Computed values

3C-carborundum, Ge-on-Si substitution (GeSi), neutral defects, 1 × 10²⁰ cm⁻³, 300 K, RTA
functional: HSE06 (partly with r2SCAN force constants) + T-matrix and Boltzmann transport
remark: the same calculation in r2SCAN missed its lab check; may not be converged in the phonon mesh
ν at 50% cumulative κL: 3.0 THz
phonon mean free path ℓ at which the normalised accumulated κ is 50%: 960 nm

copper at the (11-22)[1-100] symmetric tilt grain boundary in hcp ruthenium, one segregated atom for every 0.95 nm² of boundary
functional: r2SCAN meta-GGA
remark: this method missed its lab check
lowest segregation energy, referenced to a substitutional site in bulk Ru (negative values favour segregation): -0.25 eV

the aqueous cleavage of the Si-O bond of Si(OSiH3)2Cl-OSiH3 (a cluster model of SiO2) by HF, 3 further explicit waters, etchant at 1 mol/L, associative path
functional: ωB97M-V/C-PCM//B3LYP-D4
remark: this method missed its lab check; a structure keeps a stray imaginary mode
free energy of intermediate 2 (an adduct) with respect to the isolated reactants at 25 °C: 44.9 kJ/mol

SiIOH* → SiOH* + I* on the Si-terminated tetragonal MoSi2(112) surface
functional: harmonic transition-state theory on rev-vdW-DF2
remark: this method missed its lab check on barriers; the surface itself rearranges
log10 of the reverse rate constant in s⁻¹ at 300 °C, per site at unit coverages: 9.2

the aqueous cleavage of the Ge-O bond of Ge(OH)3-OGeH3 (a cluster model of GeO2) by acid hydrolysis with H3O⁺, 3 further explicit waters, etchant at 1 mol/L, an alternative to the lowest path found, associative path
functional: ωB97M-V/C-PCM//B3LYP-D4
remark: this method missed its lab check; probably too high, as the hydronium must stay beside the bond
Gibbs free energy barrier at 25 °C (largest rise from the reactants or any preceding minimum): 57.5 kJ/mol

Pt (platinum) (Fm-3m, #225), unsupported nanowire of diameter 0.44 nm with its axis along [111], made, 7 atoms per unit cell
functional: r2SCAN on rescaled PBEsol geometries
remark: not checked against measurements
energy per atom relative to the bulk crystal at 0 K: 1.999 eV/atom
effective surface energy γ_eff at 0 K (excess energy per nominal area): 2.34 J m-2

gas-phase ReO2(OH) fragmenting into ReO(OH) and atomic oxygen
functional: r2SCAN-D4//ωB97X-D3(BJ)
remark: not checked against measurements
BDE(0 K): 7.20 eV

the gas-phase oxidative addition Pt(CH3)2(CO)2 + NH3 → PtH(CH3)2(NH2)(CO)2
functional: PBE0-D3(BJ)//ωB97X-D3(BJ)
remark: the same calculation in ωB97M-V missed its lab check on transition metals' reaction enthalpies
enthalpy change from reactants to products at 298 K: 161.8 kJ/mol